Calculated properties

| Formula | Space group | System | Method | Remark | Result |
|---|---|---|---|---|---|
| SiC | P63mc | N on C's site at the quadruple Shockley stacking fault (4,4) on (0001), 4H polytype, Zhdanov numbers counted towards the Si face, charge +1, relative to its hexagonal site in the bulk on the polar fault's lower-energy side | PBEsol on rescaled r²SCAN geometries (VASP) | not checked against measurements; uncertain by about 0.01 eV from the potential step across the fault | site energy ΔE in a hexagonal (h) stacking environment, 0.9 Å from the centre of the planar defect towards the cation-terminated face 0.124 eV; site energy E_site in cubic (ABC) stacking at a distance of 1.6 Å from the central plane of the fault in the anion-face direction 0.173 eV; site energy E_site in cubic (ABC) stacking at a distance of 4.1 Å from the central plane of the fault in the anion-face direction 0.088 eV |
| GaP | F-43m | C on P's site at the antiphase boundary on (110), after sliding sideways from the ideal structure, charge -1, relative to its site in the bulk | HSE06 on r²SCAN geometries (VASP) | not checked against measurements; the reference site may not be converged | segregation energy at a site with 1 phosphorus and 3 gallium neighbours, 1.0 Å from the fault centre -0.065 eV; site energy at 2.9 Å from the fault center with 4 Ga neighbors -0.082 eV |
| cubic GaAs (gallium arsenide) | F-43m | nitrogen at a substitutional arsenic site at the extrinsic stacking fault on the (111) plane, net charge 0, measured from its energy on the bulk site | r²SCAN (VASP) | not checked against measurements | E_seg (cubic stacking, 1.2 Å from the fault midplane toward the cation face) 0.020 eV; segregation energy E_seg (negative if favourable) in locally hexagonal stacking, 2.0 Å from the fault centre on the anion-face side 0.014 eV; site energy ΔE in a hexagonal (h) stacking environment, 4.5 Å from the centre of the planar defect towards the cation-terminated face 0.016 eV; site energy E_site in cubic (ABC) stacking at a distance of 5.3 Å from the central plane of the fault in the anion-face direction 0.011 eV; site energy E_site in cubic (ABC) stacking at a distance of 8.6 Å from the central plane of the fault in the anion-face direction -0.002 eV |
| cubic Si (silicon) | Fd-3m | selenium replacing silicon at the intrinsic stacking fault on the (111) plane, net charge 0, measured from its energy on the bulk site | r²SCAN (VASP) | not checked against measurements | segregation energy in a hexagonally stacked layer 0.4 Å from the fault centre -0.178 eV; segregation energy in a hexagonally stacked layer 2.8 Å from the fault centre 0.076 eV; E_site at d = 3.6 Å from the fault center (cubic layer) -0.099 eV; E_site at d = 5.9 Å from the fault center (cubic layer) 0.053 eV; E_site at d = 9.8 Å from the fault center (cubic layer) -0.005 eV |
| cubic Al (aluminum) | Fm-3m | Ni replacing Al at the coherent twin interface with (111) twin plane, relative to the bulk site | PBEsol on rescaled r²SCAN geometries (VASP) | not checked against measurements | segregation energy in a hexagonally stacked layer 0.0 Å from the fault centre 0.032 eV; E_site at d = 2.3 Å from the fault center (cubic layer) 0.077 eV; E_site at d = 4.6 Å from the fault center (cubic layer) -0.021 eV |
| Ag | Fm-3m | As on Ag's site at the intrinsic stacking fault on (111), relative to its site in the bulk | RPBE on rescaled r²SCAN geometries (VASP) | not checked against measurements | segregation energy in a hexagonally stacked layer 1.2 Å from the fault centre -0.024 eV; E_site at d = 3.6 Å from the fault center (cubic layer) -0.008 eV |
| cubic Ru (ruthenium) | Fm-3m | germanium replacing ruthenium at the intrinsic stacking fault on the (111) plane, relative to the bulk site | PBEsol on rescaled r²SCAN geometries (VASP) | not checked against measurements; the reference site may not be converged | segregation energy in a hexagonally stacked layer 1.1 Å from the fault centre 0.433 eV; E_site at d = 3.2 Å from the fault center (cubic layer) 0.143 eV; E_site at d = 5.4 Å from the fault center (cubic layer) -0.056 eV |
| cubic Ge (germanium) | Fd-3m | indium replacing germanium at the intrinsic stacking fault on the (111) plane, charge state 0, carrier included as in heavily doped material, relative to the bulk site | HSE06 on r²SCAN geometries (VASP) | not checked against measurements; the cell has little or no gap | segregation energy in a hexagonally stacked layer 0.4 Å from the fault centre -0.106 eV; segregation energy in a hexagonally stacked layer 2.9 Å from the fault centre -0.076 eV |
| cubic AlSb (aluminum antimonide) | F-43m | germanium replacing aluminum at the intrinsic stacking fault on the (111) plane, charge state +1, relative to its bulk site on the lower-energy side of the polar fault | HSE06 on r²SCAN geometries (VASP) | not checked against measurements; uncertain by about 0.005 eV from the potential step across the fault | site energy ΔE in a hexagonal (h) stacking environment, 0.5 Å from the centre of the planar defect towards the cation-terminated face 0.012 eV; segregation energy E_seg (negative if favourable) in locally hexagonal stacking, 3.1 Å from the fault centre on the anion-face side 0.011 eV; E_seg (cubic stacking, 4.0 Å from the fault midplane toward the cation face) 0.006 eV |
| cubic InP (indium phosphide) | F-43m | Cd replacing In at the coherent twin interface with (111) twin plane, rotation twin, q = -1, ΔE = E(defect at twin) − E(defect in bulk on the polar fault's lower-energy side) | r²SCAN (VASP) | not checked against measurements; uncertain by about 0.005 eV from the potential step across the fault | segregation energy E_seg (negative if favourable) in locally hexagonal stacking, 1.3 Å from the fault centre on the anion-face side 0.004 eV; E_seg (cubic stacking, 2.1 Å from the fault midplane toward the cation face) 0.021 eV; site energy E_site in cubic (ABC) stacking at a distance of 4.7 Å from the central plane of the fault in the anion-face direction 0.000 eV; E_seg (cubic stacking, 5.6 Å from the fault midplane toward the cation face) 0.016 eV |
| cubic InAs (indium arsenide) | F-43m | beryllium replacing indium at the intrinsic stacking fault on the (111) plane, charge state -1, relative to its bulk site on the lower-energy side of the polar fault | HSE06 on r²SCAN geometries (VASP) | not checked against measurements; uncertain by about 0.005 eV from the potential step across the fault | site energy ΔE in a hexagonal (h) stacking environment, 0.4 Å from the centre of the planar defect towards the cation-terminated face 0.050 eV; segregation energy E_seg (negative if favourable) in locally hexagonal stacking, 3.1 Å from the fault centre on the anion-face side 0.035 eV; E_seg (cubic stacking, 4.0 Å from the fault midplane toward the cation face) 0.031 eV |
| cubic BAs (boron arsenide) | F-43m | Sb replacing As at the coherent twin interface with (111) twin plane, rotation twin, charge state 0, relative to the same site in the bulk | PBEsol on rescaled r²SCAN geometries (VASP) | not checked against measurements | site energy ΔE in a hexagonal (h) stacking environment, 1.1 Å from the centre of the planar defect towards the cation-terminated face -0.059 eV; site energy E_site in cubic (ABC) stacking at a distance of 1.7 Å from the central plane of the fault in the anion-face direction -0.023 eV |
| cubic Au (gold) | Fm-3m | zinc replacing gold at the intrinsic stacking fault on the (111) plane, relative to the bulk site | RPBE on rescaled r²SCAN geometries (VASP) | not checked against measurements | segregation energy in a hexagonally stacked layer 1.2 Å from the fault centre -0.014 eV; E_site at d = 3.6 Å from the fault center (cubic layer) -0.006 eV |